Simulation summary

Calculations on the reaction SiH3* + H* → SiH4(g) (recombinative desorption) at two neighbouring top atoms (Ga-SiH3 and Ga-H) on H-terminated GaN(0001) apart from the reaction site (3/4 ML H, 1.05 nm² supercell) with RPBE//r²SCAN+rVV10 (remark: r2SCAN+rVV10 missed its lab check on barriers; a higher saddle may lie on the way; the saddle covers only a later part of the step; the saddle covers only part of the step; the surface rearranged as it relaxed) yield a reverse barrier (from the adsorbed products) of 0.34 eV. Calculations on a Si dangling bond back-bonded to three O atoms near the SiO₂/Si(001) interface (3.1 Å into the amorphous SiO2 from interface 1, total charge 0, reaction: Si• + HF → Si-F + H) with r²SCAN+rVV10 (remark: one path at one site in one model; the products have a lower arrangement; not checked against measurements) yield a reverse barrier of 1.62 eV and a reaction energy (final less initial state) of -0.76 eV. Calculations on the etch step *Al + *OH + HCl(g) + H2O(g) → *Al-Cl + H2O(g) + H2O(g) (HCl turning OH into H2O, with H2O as the proton's relay) on (OH + H)/AlN(101̄0) (1 OH per top Al site, 1 H per top N site) (cell area 0.93 nm²) with rev-vdW-DF2//r²SCAN+rVV10 (remark: not checked against measurements; a higher saddle may lie on the way; the saddle covers only a later part of the step; the saddle covers only part of the step; the surface is metastable, as it has a lower form) yield a reverse barrier (from an intermediate) of 0.64 eV. With HISS, we obtain for the Ga2In≡As• dangling-bond center near the Al₂O₃/In₀.₅Ga₀.₅As(110) interface (1.0 Å into the In0.5Ga0.5As from interface 1, the upper (110) face of In0.5Ga0.5As against Al2O3, total charge 0, reaction: As• + H2O → As-OH + H) (remark: one path at one site in one model; the released atom ends up bonded, not free; an end point may not be fully relaxed; the climb out of an intermediate well exceeds this barrier; more than one step, with one saddle converged; not checked against measurements) a reverse barrier of 0.52 eV. With HSE06-D3(BJ)//r²SCAN+rVV10, we obtain for the ligand transfer O* + COCl2 → O-COCl* + Cl*, which hands Cl to a top Al atom (originally bonded to 3 O) on Al₂O₃(0001) (α phase, bare surface) (1.37 nm² supercell) (remark: not checked against measurements; includes a rearrangement of the surface; the barrier may be largely the molecule's release from another site) a reverse barrier of 2.23 eV. With RPBE//r²SCAN+rVV10, we obtain for the etch step (*Si)Si(OH)3 + H2O2(g) → *Si(OH) + Si(OH)4(g) (H2O2 breaking the last Si-Si back bond; once the site has reacted with 2 H2O) on Si(110):H (1 H per top Si) (cell area 1.25 nm²) (remark: r2SCAN+rVV10 missed its lab check on barriers; a lower path may exist; may include the relief of strain in an etched pit) a reverse barrier (from the adsorbed products) of 8.22 eV. With r²SCAN+rVV10, we obtain for the etch step *NH + HF(g) → F (on 1 Mo) + *NH-H (HF splitting its H-F bond; once the site has reacted with 1 HF) on clean β-Mo₂N(001) surface (1.44 nm² supercell) (remark: not checked against measurements; a higher saddle may lie on the way; r2SCAN+rVV10's magnetism here may be an artefact; the saddle covers only a later part of the step; the saddle covers only part of the step; the surface is metastable, as it has a lower form) a reverse barrier of 1.43 eV. Calculations on the dangling orbital on indium coordinated by two P and one O in the vicinity of the interface that Al₂O₃ forms with the In-terminated (001) surface of InP (0.4 Å into the InP from interface 2, the lower cation-terminated (001) face of InP against Al2O3, total charge +1, reaction: In-H + H on an anion → bare In + H2) with hybrid DFT (HSE06) (remark: one path at one site in one model; the atom ends bonded to another, not bare; not checked against measurements) yield a reverse barrier of 0.33 eV and a reaction energy (final less initial state) of 0.42 eV.